Calculated properties

## Ga4Sb3PS4 in Cm
LDA results
conduction-band effective mass: 0.38 m_0

## Zn5CdS2Se4 in P1
r2SCAN results
conduction-band effective mass: 0.14 m_0